Computed values

HSE gives the (2-1-14) surface of MnInGaF6 (P312) (ending in F over MnInGaF4, from the bulk band edges) an ionization potential of 6.87 eV.
r2SCAN+rVV10 predicts that a randomly substituted solid solution of Ca4BiSbO (I4/mmm) has a mixing energy of 0.5 meV/atom, an interaction parameter of 0.007 eV per shared site, a density of 4.69 g/cm³ and a volume above Vegard's law of 0.0 %.
r2SCAN with HSE06 band edges predicts that F at the O position (F_O) in CaAu2O4 (I4_1/a) (remark: further charges may be stable) has an emission width at 300 K (hole capture at charge 0) of 0.47 eV.
r²SCAN gives the (101) face of CaPt2Ge2 (P4/nmm) (terminated by half a layer of Ca over PtGe) a surface energy of 0.94 J/m2.
HSE gives H in an interstitial position (H_i) in sinoite (Si2ON2) a transition level above valence band (+1/-1) of 3.87 eV and a transition level below conduction band (+1/-1) of 2.72 eV.
r2SCAN with HSE06 band edges predicts that a Tl-on-Cd antisite defect (Tl_Cd) in TlCd(NO2)3 (R3) (chemical potentials set by the host's decomposition products) (remark: further charges may be stable) has a formation energy with Fermi level at valence band top (charge +1) of -0.83 eV.
r²SCAN predicts that the (10-11) face of Zr4AlC3 (P6_3/mmc) (terminated by Zr over C (out of ZrC), Al, Zr, Zr, Zr, C, C, ZrC, Zr, Al, C and Zr and, on the other side, terminated by Al over Zr, Zr, C, ZrC, Al, C, Zr, Zr, Zr (out of ZrC), Zr, C, C, C and ZrC) has a mean surface energy of 2.10 J/m² and a mean tensile surface stress averaged over directions of 2.0 N/m.
HSE gives In at the Sn position (In_Sn) in ordered Sn0.5Ge0.5Te (R3m) a transition level above valence band (0/-1) of 0.00 eV and a transition level below conduction band (0/-1) of 0.28 eV.
r²SCAN predicts that the Se-C pair (Se_S–C_S) in 2H-MoS2 (remark: C_S–Se_S(-2) has its parts in two layers) has a lowest energy found relative to the nearest pair (charge -2, 4.44 Å apart) of 0.06 eV and a lowest energy found relative to the nearest pair (charge -2, 4.77 Å apart) of 0.01 eV.
r2SCAN with HSE06 band edges gives H in an interstitial position (H_i) in monoclinic InNbO4 (at the allowed chemical potentials that minimize its formation energy) (remark: further charges may be stable) a formation energy with Fermi level in mid gap of -0.06 eV.
r2SCAN+U gives the (11-20) face of KNiCl3 (P6_3cm) (terminated by KCl over 2 Cl, from the bulk band edges) an ionization potential of 6.49 eV.
r²SCAN gives the (001) face of Ti3CO2 (Fddd) (terminated by Ti2O2 over Ti2CO and, on the other side, terminated by Ti2CO over Ti2CO) a mean surface energy of 2.30 J/m² and a mean tensile surface stress averaged over directions of 1.7 N/m.